FrCrF$_4$ in P$\bar{6}$2m
functional: r2SCAN+U
electrons per atom (filled shells, Cr 3d): 3.9
band centre from the valence band top (filled shells, Cr 3d): -2.15 eV
electrons per atom (filled shells, F 2p): 5.7
band centre from the valence band top (filled shells, F 2p): -3.54 eV